Simulation summary

According to harmonic transition-state theory on rev-vdW-DF2, bond scission in adsorbed CH3CH(CH3)NCHCH yielding CH3CH(CH2)NCHCH* + H* on the Ni/Si termination of NiSi(010) (Miller indices for b < a < c) (remark: this method missed its lab check on barriers) has a log10 of the forward rate constant in s⁻¹ at 200 °C of 2.9, a log10 of the forward rate constant in s⁻¹ at 300 °C of 4.5, a log10 of the forward rate constant in s⁻¹ at 400 °C of 5.6 and a log10 of the reverse rate constant in s⁻¹ at 300 °C, per site at unit coverages of 0.6.

According to harmonic transition-state theory on optB88-vdW//rev-vdW-DF2, the reaction CH3CH2OH* + I* → CH3CH2O* + HI* on Mo(110) precovered with 5.3 I per nm² (1.12 nm² cell) (remark: the same calculation in rev-vdW-DF2 missed its lab check on clean surfaces' barriers; the layer rearranges into a higher form than its reference, and a lower one may exist) has a 200 °C forward rate constant per site at unit coverages, log10(k/s⁻¹) of -1.6, a 300 °C forward rate constant per site at unit coverages, log10(k/s⁻¹) of 0.8, a 400 °C forward rate constant per site at unit coverages, log10(k/s⁻¹) of 2.6 and a log10 of the reverse rate constant in s⁻¹ at 300 °C, per site at unit coverages of 7.1.

According to harmonic transition-state theory on RPBE//rev-vdW-DF2, the reaction Ru(dmpd)2* → Ru(dmpd)* + dmpd* on Ru(0001) precovered with 0.6 dmpd per nm² (1.59 nm² cell, dmpd: 2,4-dimethylpentadienyl) (remark: the path may rise further; only an estimate, as no saddle converged; may be too fast, as any rise to the separated fragments isn't counted; the reactant is unbound in this method, so this means little) has a log10 of the forward rate constant in s⁻¹ at 200 °C of 1.4, a log10 of the forward rate constant in s⁻¹ at 300 °C of 3.5 and a log10 of the forward rate constant in s⁻¹ at 400 °C of 5.0.

At the harmonic transition-state theory on r2SCAN+rVV10//rev-vdW-DF2 level, the reaction AlH(CH3)2* → Al(CH3)2* + H* on Al-terminated RuAl(100) precovered with 6.5 CH3 per nm² (1.07 nm² cell) (remark: the same calculation in rev-vdW-DF2 missed its lab check on clean surfaces' barriers; the barrier may be too high, as the path starts above the reactants' lowest state; the layer rearranges into a higher form than its reference, and a lower one may exist) shows a log10 of the forward rate constant in s⁻¹ at 200 °C of -2.4, a log10 of the forward rate constant in s⁻¹ at 300 °C of 0.4, a log10 of the forward rate constant in s⁻¹ at 400 °C of 2.3 and a base-10 logarithm of the reaction probability per incident gas molecule at 300 °C, if not blocked by the layer of -6.2.

At the harmonic transition-state theory on RPBE//rev-vdW-DF2 level, the reaction H2O2* → OOH* + H* on Rh(111) precovered with 11.9 O per nm² (1.01 nm² cell) shows a log10 of the forward rate constant in s⁻¹ at 200 °C of 1.4, a log10 of the forward rate constant in s⁻¹ at 300 °C of 3.3, a log10 of the forward rate constant in s⁻¹ at 400 °C of 4.7 and a base-10 logarithm of the reaction probability per incident gas molecule at 300 °C, if not blocked by the layer of -12.8.

At the harmonic transition-state theory on rev-vdW-DF2 level, the reaction WO2* → WO* + O* on Si-terminated tetragonal WSi2(112) precovered with 12.1 O per nm² (1.24 nm² cell) (remark: this method missed its lab check on clean surfaces' barriers; the surface itself rearranges; the layer rearranges into a higher form than its reference, and a lower one may exist; an adsorbed state may be short-lived; may include a further rebuilding of the surface; no saddle, and the path may rise further) shows a log10 of the forward rate constant in s⁻¹ at 200 °C of -9.8, a log10 of the forward rate constant in s⁻¹ at 300 °C of -5.9 and a log10 of the forward rate constant in s⁻¹ at 400 °C of -3.2.

According to harmonic transition-state theory on optB88-vdW//rev-vdW-DF2, the reaction Ni(CH3CH(CH2)CH3)Cl* + H* → NiCl* + CH3CH(CH3)CH3* on Al-terminated Ni2Al3(10-11) (remark: the same calculation in rev-vdW-DF2 missed its lab check on barriers; the path may rise further; only an estimate, as no saddle converged) has a 200 °C forward rate constant per site at unit coverages, log10(k/s⁻¹) of 1.0, a 300 °C forward rate constant per site at unit coverages, log10(k/s⁻¹) of 3.1, a 400 °C forward rate constant per site at unit coverages, log10(k/s⁻¹) of 4.6 and a log10 of the reverse rate constant in s⁻¹ at 300 °C, per site at unit coverages of 4.1.

At the harmonic transition-state theory on r2SCAN+rVV10//rev-vdW-DF2 level, Cu(CH3N(CH3)CH2C(CH3)O)(ads) → Cu(ads) + CH3N(CH3)CH2C(CH3)O(ads) on η2-CuAl(001) (mixed Al/Cu termination, cell axes ordered b < c < a) (remark: the same calculation in rev-vdW-DF2 missed its lab check on barriers; the saddle has no imaginary mode on a rigid slab) shows a log10 of the forward rate constant in s⁻¹ at 200 °C of 4.6, a log10 of the forward rate constant in s⁻¹ at 300 °C of 6.0, a log10 of the forward rate constant in s⁻¹ at 400 °C of 7.0 and a log10 of the reverse rate constant in s⁻¹ at 300 °C, per site at unit coverages of 7.1.

At the harmonic transition-state theory on optB88-vdW//rev-vdW-DF2 level, the reaction PtF2* + H* → PtF* + HF* on Pt(111) (remark: the same calculation in rev-vdW-DF2 missed its lab check on barriers; the path may rise further; only an estimate, as no saddle converged) shows a 200 °C forward rate constant per site at unit coverages, log10(k/s⁻¹) of 11.2, a 300 °C forward rate constant per site at unit coverages, log10(k/s⁻¹) of 11.6, a 400 °C forward rate constant per site at unit coverages, log10(k/s⁻¹) of 11.8 and a log10 of the reverse rate constant in s⁻¹ at 300 °C, per site at unit coverages of 4.9.

According to harmonic transition-state theory on rev-vdW-DF2, the reaction Ir(hfac)(CO)2* → Ir(CO)2* + hfac* on Ir(111) precovered with 4.3 C2H5 per nm² (1.61 nm² cell, hfac: hexafluoroacetylacetonate) (remark: this method missed its lab check on clean surfaces' barriers; the barrier may be too high, as the path starts above the reactants' lowest state; may be too fast, as any rise to the separated fragments isn't counted) has a log10 of the forward rate constant in s⁻¹ at 200 °C of -9.3, a log10 of the forward rate constant in s⁻¹ at 300 °C of -5.6 and a log10 of the forward rate constant in s⁻¹ at 400 °C of -2.9.

At the harmonic transition-state theory on RPBE//rev-vdW-DF2 level, the reaction Sc(Me-amd)Cp2* → ScCp2* + Me-amd* on Al/Sc-terminated Al3Sc(111) precovered with 2.5 CH3CH(CH2)CH3 per nm² (2.03 nm² cell, Me-amd: N,N'-dimethylacetamidinate) (remark: the barrier may be far too high, as the path may not begin at the reactant's lowest pose; may be too fast, as any rise to the separated fragments isn't counted; the reactant is unbound in this method, so this means little) shows a log10 of the forward rate constant in s⁻¹ at 200 °C of -28.5, a log10 of the forward rate constant in s⁻¹ at 300 °C of -21.7 and a log10 of the forward rate constant in s⁻¹ at 400 °C of -17.0.

According to harmonic transition-state theory on RPBE//rev-vdW-DF2, SiH3CH3* → SiH2CH3* + H* on Br-precovered, Si-terminated NbSi2(10-12) (6.5 Br/nm²) (in-plane cell area 1.53 nm²) (remark: the surface itself rearranges; an adsorbed state may be short-lived; the reactant is unbound in this method, so this means little) has a log10 of the forward rate constant in s⁻¹ at 200 °C of -0.8, a log10 of the forward rate constant in s⁻¹ at 300 °C of 1.2 and a log10 of the forward rate constant in s⁻¹ at 400 °C of 2.7.

At the harmonic transition-state theory on RPBE//rev-vdW-DF2 level, the reaction Al(CH3)3* → Al(CH3)2* + CH3* on Al/Co-terminated CoAl(110) precovered with 6.6 CO per nm² (0.91 nm² cell) (remark: an adsorbed state may be short-lived; the layer rearranges into a higher form than its reference, and a lower one may exist; no saddle, as the path falls straight to the products; DFT didn't follow the whole path; the reactant is unbound in this method, so this means little) shows a log10 of the forward rate constant in s⁻¹ at 200 °C of 4.3, a log10 of the forward rate constant in s⁻¹ at 300 °C of 5.5 and a log10 of the forward rate constant in s⁻¹ at 400 °C of 6.3.

At the harmonic transition-state theory on optB88-vdW//rev-vdW-DF2 level, the reaction Ni(CH2CHCH2)(Cp)* → Ni(cyclo[CCHCHCHCH])(CH2CHCH2)* + H* on Al/Ni-terminated NiAl(110) precovered with 12.8 Al per nm² (in-plane cell area 0.94 nm²) (remark: the same calculation in rev-vdW-DF2 missed its lab check on clean surfaces' barriers; the surface itself rearranges; a lower path, on which other bonds change too, may exist) shows a log10 of the forward rate constant in s⁻¹ at 200 °C of -10.0, a log10 of the forward rate constant in s⁻¹ at 300 °C of -6.1, a log10 of the forward rate constant in s⁻¹ at 400 °C of -3.3 and a log10 of the reaction probability per gas-surface collision at 300 °C of -5.4.

At the harmonic transition-state theory on optB88-vdW//rev-vdW-DF2 level, Al(C2H5)3* + CuI* → Al(C2H5)3I* + Cu* on Al/Cu-terminated θ-CuAl2(101) (remark: the same calculation in rev-vdW-DF2 missed its lab check on barriers; only an estimate, as no saddle converged) shows a 200 °C forward rate constant per site at unit coverages, log10(k/s⁻¹) of -0.1, a 300 °C forward rate constant per site at unit coverages, log10(k/s⁻¹) of 1.9, a 400 °C forward rate constant per site at unit coverages, log10(k/s⁻¹) of 3.4 and a log10 of the reverse rate constant in s⁻¹ at 300 °C, per site at unit coverages of 3.9.

At the harmonic transition-state theory on rev-vdW-DF2 level, SiH4* → SiH3* + H* on Ru/Si-terminated RuSi(110) (CsCl-type) with 13.4 O per nm² already adsorbed (in-plane cell area 0.97 nm²) (remark: this method missed its lab check on clean surfaces' barriers; the surface itself rearranges; the layer rearranges into a lower form than its reference; it may split as it lands; the layer has a lower arrangement that the search missed; counts from the reactant's rearranged layer; the top may be too high, as its layer is in a higher form than the reactant's; may include a further rebuilding of the surface; DFT didn't follow the whole path; an earlier saddle may be higher) shows a log10 of the forward rate constant in s⁻¹ at 200 °C of 5.0, a log10 of the forward rate constant in s⁻¹ at 300 °C of 6.0 and a log10 of the forward rate constant in s⁻¹ at 400 °C of 6.6.

According to harmonic transition-state theory on r2SCAN+rVV10//rev-vdW-DF2, the reaction Ni(dmap)2* → Ni(CH3N(CH3)CH2C(CH3)O)(dmap)* + H* on Ni(111) (dmap: 1-dimethylamino-2-propoxide) (remark: the same calculation in rev-vdW-DF2 missed its lab check on barriers) has a log10 of the forward rate constant in s⁻¹ at 200 °C of 4.7, a log10 of the forward rate constant in s⁻¹ at 300 °C of 6.4, a log10 of the forward rate constant in s⁻¹ at 400 °C of 7.7, a log10 of the reverse rate constant in s⁻¹ at 300 °C, per site at unit coverages of 3.2 and a log10 of the reaction probability per gas-surface collision at 300 °C of 0.0.

At the harmonic transition-state theory on RPBE//rev-vdW-DF2 level, SiH4* → SiH3* + H* on the Si-terminated MnP-type RhSi(011) surface (b < a < c setting) with 12.6 Si nm⁻² preadsorbed (in-plane cell area 1.58 nm²) (remark: the search may have missed a lower arrangement of the layer; the reactant is unbound in this method, so this means little) shows a log10 of the forward rate constant in s⁻¹ at 200 °C of 7.0, a log10 of the forward rate constant in s⁻¹ at 300 °C of 7.8 and a log10 of the forward rate constant in s⁻¹ at 400 °C of 8.3.

According to harmonic transition-state theory on r2SCAN+rVV10//rev-vdW-DF2, the reaction Ti(cyclo[CCHCHCHCH])* → Ti* + cyclo[CCHCHCHCH]* on Si/Ti-terminated C54-TiSi2(131) (axes a < b < c) (remark: the same calculation in rev-vdW-DF2 missed its lab check on barriers; DFT didn't follow the whole path) has a log10 of the forward rate constant in s⁻¹ at 200 °C of -6.0, a log10 of the forward rate constant in s⁻¹ at 300 °C of -2.6, a log10 of the forward rate constant in s⁻¹ at 400 °C of -0.2 and a log10 of the reverse rate constant in s⁻¹ at 300 °C, per site at unit coverages of 2.3.

At the harmonic transition-state theory on optB88-vdW//rev-vdW-DF2 level, the reaction Mo((CH3)3CN)(N(CH3)2)2* → Mo(N(CH3)2)2* + (CH3)3CN* on Mo/Si-terminated tetragonal MoSi2(110) (remark: the same calculation in rev-vdW-DF2 missed its lab check on barriers) shows a log10 of the forward rate constant in s⁻¹ at 200 °C of 1.5, a log10 of the forward rate constant in s⁻¹ at 300 °C of 3.6, a log10 of the forward rate constant in s⁻¹ at 400 °C of 5.0 and a log10 of the reverse rate constant in s⁻¹ at 300 °C, per site at unit coverages of -2.8.

At the harmonic transition-state theory on r2SCAN+rVV10//rev-vdW-DF2 level, the reaction Al(CH3)* → Al* + CH3* on Al/Rh-terminated RhAl(110) precovered with 4.0 Cl per nm² (in-plane cell area 1.01 nm²) (remark: the same calculation in rev-vdW-DF2 missed its lab check on clean surfaces' barriers; the barrier may be too high, as the path starts above the reactants' lowest state) shows a log10 of the forward rate constant in s⁻¹ at 200 °C of -8.7, a log10 of the forward rate constant in s⁻¹ at 300 °C of -5.1 and a log10 of the forward rate constant in s⁻¹ at 400 °C of -2.6.

At the harmonic transition-state theory on rev-vdW-DF2 level, the reaction SiH3N(CH3)2* → N(CH3)2* + SiH3* on Si-terminated PtSi(011) (axes b < a < c) precovered with 6.3 Cl per nm² (1.58 nm² cell) (remark: this method missed its lab check on clean surfaces' barriers; the surface itself rearranges; may be too fast, as any rise to the separated fragments isn't counted) shows a log10 of the forward rate constant in s⁻¹ at 200 °C of -2.4, a log10 of the forward rate constant in s⁻¹ at 300 °C of -0.2, a log10 of the forward rate constant in s⁻¹ at 400 °C of 1.3 and a base-10 logarithm of the reaction probability per incident gas molecule at 300 °C, if not blocked by the layer of -14.0.

At the harmonic transition-state theory on RPBE//rev-vdW-DF2 level, TaF5* dissociation to TaF4* + F* on the (110) face of Al-terminated Al3Ta carrying 3.6 CH3CH(CH2)CH3 per nm² (in-plane cell area 1.4 nm²) (remark: the layer rearranges into a higher form than its reference, and a lower one may exist; an adsorbed state may be short-lived; may be too fast, as any rise to the separated fragments isn't counted; the reactant is unbound in this method, so this means little) shows a log10 of the forward rate constant in s⁻¹ at 200 °C of 11.6, a log10 of the forward rate constant in s⁻¹ at 300 °C of 11.8 and a log10 of the forward rate constant in s⁻¹ at 400 °C of 12.0.

At the harmonic transition-state theory on optB88-vdW//rev-vdW-DF2 level, the decomposition of CoH(PF3)4* to Co(PF3)4* + H* over Co/Si-terminated CoSi(100) in the presence of coadsorbed N(CH3)2 (2.6 nm⁻²) (in-plane cell area 1.56 nm²) (remark: the same calculation in rev-vdW-DF2 missed its lab check on clean surfaces' barriers; it may split as it lands; may be too fast, as any rise to the separated fragments isn't counted) shows a log10 of the forward rate constant in s⁻¹ at 200 °C of 10.9, a log10 of the forward rate constant in s⁻¹ at 300 °C of 11.3 and a log10 of the forward rate constant in s⁻¹ at 400 °C of 11.6.